Simulation summary

Compound & Symmetry & System & lab value & Functional & Remark & Result \\
\hline
Pt3Ni3Cd2 & Pmmm & - & - & r2SCAN+rVV10 & - & N(E) within ~0.2 eV of E_F 0.635 states/eV per atom; spin polarisation near the Fermi level -46.49 %; maximum site-projected spin moment 0.770 Bohr magnetons \\
Lu4ZrAg5 & P4/mmm & shear strain of +1.8% between the [001] and [110] directions & - & MGGAC & - & N(E) within ~0.2 eV of E_F 0.787 states/eV per atom \\
SnTe2 & R-3m & - & - & TASK & - & N(E) within ~0.2 eV of E_F 0.295 states/eV per atom \\
NbCo2Pt & Fm-3m & - & - & AM05+SOC & - & N(E) within ~0.2 eV of E_F 1.523 states/eV per atom; maximum site-projected spin moment 0.565 Bohr magnetons; magnitude of the largest atomic orbital magnetic moment 0.030 Bohr magnetons \\
UCoGa5 & P4/mmm & - & - & optB88-vdW & - & N(E) within ~0.2 eV of E_F 0.597 states/eV per atom \\
TiSnS2Se2 & Cm & - & - & vdW-DF & - & N(E) within ~0.2 eV of E_F 0.251 states/eV per atom \\
MoIrCuAl5 & P3m1 & - & - & DFT-HSE06 & - & N(E) within ~0.2 eV of E_F 0.386 states/eV per atom \\
WPt2Co & Cmcm & - & - & DFT (LDA) & - & N(E) within ~0.2 eV of E_F 0.957 states/eV per atom; spin polarisation near the Fermi level -17.98 %; maximum site-projected spin moment 0.242 Bohr magnetons \\
Cd4SSe2Te & P4/mmm & at 3 GPa & - & DFT-HSE06 & - & N(E) within ~0.2 eV of E_F 0.059 states/eV per atom \\
PtCo4Ni3 & Pmm2 & +2% biaxial strain in (010), no Poisson relaxation & - & DFT-r2SCAN & - & N(E) within ~0.2 eV of E_F 1.000 states/eV per atom; spin polarisation near the Fermi level -72.00 %; maximum site-projected spin moment 2.018 Bohr magnetons \\
CdAuP & P6_3/mmc & lattice parameters set to CaAuP values & - & DFT-PBEsol & - & N(E) within ~0.2 eV of E_F 0.344 states/eV per atom \\
LaB6 & Pm-3m & lattice parameters set to CaB6 values & - & MS0 & - & N(E) within ~0.2 eV of E_F 0.127 states/eV per atom \\
AlGa2N2P & P3m1 & - & - & DFT-HSE06 & - & N(E) within ~0.2 eV of E_F 0.028 states/eV per atom \\
Ni4BiSn2Sb & I4/mmm & - & - & DFT (LDA) & - & N(E) within ~0.2 eV of E_F 0.660 states/eV per atom \\
V3Cr5 & Im-3m & - & - & AM05 & - & N(E) within ~0.2 eV of E_F 0.616 states/eV per atom \\
ZrPdSi & P6_3mc & - & - & DFT-r2SCAN & - & N(E) within ~0.2 eV of E_F 0.252 states/eV per atom; VRH shear modulus G 73.13 GPa; E_Hill 189.5 GPa; total-energy difference E − E_Pnma 130.3 meV atom⁻¹; polycrystalline Poisson's ratio ν (Hill average) 0.296; polycrystalline longitudinal elastic wave velocity v_l 5.874 km/s \\
Cd2LaRh & Cmcm & - & - & OFR2 & - & N(E) within ~0.2 eV of E_F 0.541 states/eV per atom \\
CrAu3 & Pm-3m & - & - & TM & - & N(E) within ~0.2 eV of E_F 0.462 states/eV per atom; mean Fermi speed 5.054 10⁵ m/s; spin polarisation near the Fermi level 3.24 %; maximum site-projected spin moment 3.789 Bohr magnetons \\
YSi2 & Fm-3m & - & - & DFT-PBEsol & - & N(E) within ~0.2 eV of E_F 0.554 states/eV per atom; mean Fermi speed 7.377 10⁵ m/s; total-energy difference E − E_I41/amd 782.4 meV atom⁻¹ \\
ordered Hf0.2Ti0.8C & R-3m & uniaxial strain ε = +1.5% along [11-20] & - & DFT-r2SCAN & - & N(E) within ~0.2 eV of E_F 0.132 states/eV per atom; elastic strain energy 3.374 meV atom⁻¹; longitudinal stress in uniaxial tension (+) or compression (−) 6.705 GPa \\
Ca2MnO4 & I4/mmm & on the lattice of Ca2TaO4 & unstrained Ca2MnO4 (tetragonal, I4/mmm): ordered moment 2 μB (for Mn, 4.2 K) & DFT-PBEsol & - & N(E) within ~0.2 eV of E_F 0.283 states/eV per atom; spin polarisation near the Fermi level 91.97 %; maximum site-projected spin moment 2.543 Bohr magnetons \\
Ga8Pb & I4/mmm & lattice parameters set to Al8Pb values & - & SOGGA & - & N(E) within ~0.2 eV of E_F 0.389 states/eV per atom \\
CuNi2In & I-4m2 & - & - & DFT-PBEsol & - & N(E) within ~0.2 eV of E_F 0.573 states/eV per atom; mean Fermi speed 4.966 10⁵ m/s \\
TaWC2 & Imm2 & - & - & AM05 & - & N(E) within ~0.2 eV of E_F 0.628 states/eV per atom \\
VGaS2 & R-3m & - & - & AM05 & - & N(E) within ~0.2 eV of E_F 0.507 states/eV per atom; mean Fermi speed 4.311 10⁵ m/s \\
ordered Mg0.5Zn0.5La2Ag & R-3m & uniaxial strain ε = +1% along [0001] & - & DFT-r2SCAN & - & N(E) within ~0.2 eV of E_F 1.042 states/eV per atom; elastic strain energy 0.544 meV atom⁻¹; longitudinal stress in uniaxial tension (+) or compression (−) 0.632 GPa \\
CoGeOS & P4/nmm & - & - & DFT-r2SCAN & - & N(E) within ~0.2 eV of E_F 0.460 states/eV per atom \\
MoIrCo5Al & Amm2 & -1.5% (100) biaxial strain & - & DFT-PBEsol & doubtful: the average over energy may be far from the value at the Fermi level itself, and can even change the other way & N(E) within ~0.2 eV of E_F 1.196 states/eV per atom \\
SrNiPdSi & R3m & - & - & DFT (LDA) & - & N(E) within ~0.2 eV of E_F 0.557 states/eV per atom; mean Fermi speed 5.750 10⁵ m/s \\
Zr3VC3N & R3m & - & - & DFT-PBEsol & - & N(E) within ~0.2 eV of E_F 0.250 states/eV per atom; VRH shear modulus G 182.7 GPa; E_Hill 443.4 GPa; elastic stiffness c11 489.8 GPa; elastic stiffness c12 128.5 GPa; elastic stiffness c13 152.6 GPa \\
Cr2GaC MAX phase & P6_3/mmc & -3% (0001) biaxial strain & - & optPBE-vdW & - & N(E) within ~0.2 eV of E_F 0.789 states/eV per atom; elastic strain energy 20.11 meV atom⁻¹; average in-plane normal stress (+ tensile, − compressive) -10.23 GPa \\
K2TaCl6 & Fm-3m & -1% (110) biaxial strain & - & DFT (LDA) & - & N(E) within ~0.2 eV of E_F 0.907 states/eV per atom \\